Simulation summary

cubic TiC (100) deposited on cubic PbTiO₃ (100); r²SCAN+rVV10 (remark: this method failed a lab check: work of separation); interface separation energy: 1.30 J/m2
A15 Nb₃Au (111) deposited on hexagonal Tb (0001); r²SCAN+rVV10; interface separation energy: 3.33 J/m2; shortest distance across the interface: 2.81 Å; contact potential difference Φ(Nb₃Au) − Φ(Tb): 0.769 eV
fcc Au (111) deposited on rhombohedral RbHoS₂ (0001), lattice match 2; r²SCAN+rVV10 (remark: this method failed a lab check: work of separation); interface separation energy: 0.439 J/m2
fcc Cu (111) deposited on orthorhombic Ca₃GeO (100), lattice match 2; r²SCAN+rVV10 (remark: this method failed a lab check: work of separation); interface separation energy: 1.33 J/m2
cubic K₂O (111) deposited on cubic NaCl (100); r²SCAN+rVV10; interface separation energy: 0.265 J/m2; shortest distance across the interface: 2.34 Å; interface dipole (ID): -1.11 eV
orthorhombic PtGe₂ (010) deposited on tetragonal Ta₂Ni (101); r²SCAN+rVV10; interface separation energy: 4.06 J/m2; shortest distance across the interface: 2.29 Å; contact potential difference Φ(PtGe₂) − Φ(Ta₂Ni): 0.131 eV
Pnnm OsP2(101) on Fm-3m LiI(100); r²SCAN+rVV10; interface separation energy: 0.513 J/m2; shortest distance across the interface: 2.65 Å; interface dipole (ID): 1.20 eV
cubic YPd₃ (111) deposited on MAX-phase V₂GaC (0001); r²SCAN+rVV10; interface separation energy: 4.18 J/m2; shortest distance across the interface: 2.70 Å; contact potential difference Φ(YPd₃) − Φ(V₂GaC): -0.728 eV
α-Ta (110) deposited on tetragonal Sr₄P₂O (101); r²SCAN+rVV10 (remark: this method failed a lab check: work of separation); interface separation energy: 1.81 J/m2
interface between Cu₃Au (111) and CaMoO₄ (001); r²SCAN+rVV10 (remark: this method failed a lab check: a work of adhesion's change between two substrates); work of interfacial separation per unit area: 0.500 J/m2; work of adhesion Wad (at most 2γ_metal): 0.496 J/m2; contact angle (CA): 134 deg
α-Mg₃Sb₂ (0001) deposited on cubic RuS₂ (100); r²SCAN+rVV10; interface separation energy: 1.01 J/m2; shortest distance across the interface: 2.37 Å; interface dipole (ID): -0.605 eV
B2 VTc (110) deposited on fcc Cu (110), lattice match 3; r²SCAN+rVV10; interface separation energy: 4.02 J/m2; shortest distance across the interface: 2.46 Å; contact potential difference Φ(VTc) − Φ(Cu): 0.160 eV
α-Ga (001) deposited on tetragonal K₂HgO₂ (001); r²SCAN+rVV10 (remark: this method failed a lab check: work of separation); interface separation energy: 0.485 J/m2
I4/mcm Hf2Si(101) on Fd-3m HfMo2(100); r²SCAN+rVV10; interface separation energy: 4.43 J/m2; shortest distance across the interface: 2.51 Å; contact potential difference Φ(Hf₂Si) − Φ(HfMo₂): -0.225 eV
bcc Li (110) deposited on hexagonal Ti (0001), lattice match 4; r²SCAN+rVV10; interface separation energy: 1.93 J/m2; shortest distance across the interface: 2.75 Å; contact potential difference Φ(Li) − Φ(Ti): -1.48 eV
Fm-3m Cs2TeCl6(100) on Fm-3m NaF(100); r²SCAN+rVV10; interface separation energy: 0.142 J/m2; shortest distance across the interface: 2.99 Å; interface dipole (ID): -0.175 eV
Fm-3m Al(110) on P63/m Nb3S4(10-10); r²SCAN+rVV10; interface separation energy: 1.54 J/m2; shortest distance across the interface: 2.35 Å; contact potential difference Φ(Al) − Φ(Nb₃S₄): 0.431 eV
trigonal BaMg₂As₂ (0001) deposited on trigonal CaZn₂P₂ (0001); r²SCAN+rVV10; interface separation energy: 0.923 J/m2; shortest distance across the interface: 2.61 Å; interface dipole (ID): -0.728 eV
cubic GaAs (110) deposited on ferroelectric orthorhombic HfO₂ (110); r²SCAN+rVV10; interface separation energy: 0.848 J/m2; shortest distance across the interface: 1.85 Å; interface dipole (ID): 1.90 eV
orthorhombic RuB₂ (100) deposited on trigonal TiS₂ (0001); r²SCAN+rVV10 (remark: this method failed a lab check: work of separation); interface separation energy: 1.44 J/m2
I4/mmm TiAl3(001) on Cmcm La3TaO7(001), fit 2; r²SCAN+rVV10 (remark: this method failed a lab check: work of separation); interface separation energy: 1.96 J/m2
Im-3m Nb(110) on Fm-3m Cu(100), fit 2; r²SCAN+rVV10; interface separation energy: 3.71 J/m2; shortest distance across the interface: 2.55 Å; contact potential difference Φ(Nb) − Φ(Cu): 0.0742 eV
half-Heusler HoNiSb (110) deposited on tetragonal CuGaSe₂ (110); r²SCAN+rVV10; interface separation energy: 1.35 J/m2; shortest distance across the interface: 2.27 Å; interface dipole (ID): -1.12 eV
cubic CdTe (110) deposited on scheelite-type HfGeO₄ (001), lattice match 2; r²SCAN+rVV10; interface separation energy: 0.235 J/m2; shortest distance across the interface: 2.64 Å; interface dipole (ID): -0.0111 eV
P213 RuSi(110) on Fd-3m Si(110); r²SCAN+rVV10; interface separation energy: 3.07 J/m2; shortest distance across the interface: 2.25 Å; interface dipole (ID): 0.342 eV
tetragonal ZrH₂ (101) deposited on tetragonal Cu₂CdSiTe₄ (103); r²SCAN+rVV10 (remark: this method failed a lab check: work of separation); interface separation energy: 1.05 J/m2
bct Pa (110) deposited on bcc Cs (111); r²SCAN+rVV10; interface separation energy: 0.637 J/m2; shortest distance across the interface: 3.91 Å; contact potential difference Φ(Pa) − Φ(Cs): 1.57 eV
rhombohedral MgB₉N (0001) deposited on TiO₂ (101) (P4₂/mnm); r²SCAN+rVV10; interface separation energy: 2.08 J/m2; shortest distance across the interface: 1.41 Å; interface dipole (ID): -0.274 eV
tetragonal SnO₂ (101) deposited on rhombohedral KBrO₃ (112̄0); r²SCAN+rVV10; interface separation energy: 0.917 J/m2; shortest distance across the interface: 2.11 Å; interface dipole (ID): 1.69 eV
interface between Ru (0001) and MoO₃ (100); r²SCAN+rVV10 (remark: this method failed a lab check: a work of adhesion's change between two substrates); work of interfacial separation per unit area: 1.31 J/m2; work of adhesion Wad (at most 2γ_metal): 1.31 J/m2; contact angle (CA): 126 deg
bcc Li (110) deposited on L21 Co₂FeAl (110); r²SCAN+rVV10; interface separation energy: 2.05 J/m2; shortest distance across the interface: 2.41 Å; contact potential difference Φ(Li) − Φ(Co₂FeAl): -1.56 eV
half-Heusler YNiSb (110) deposited on cubic Si (110); r²SCAN+rVV10; interface separation energy: 2.23 J/m2; shortest distance across the interface: 2.28 Å; interface dipole (ID): -1.43 eV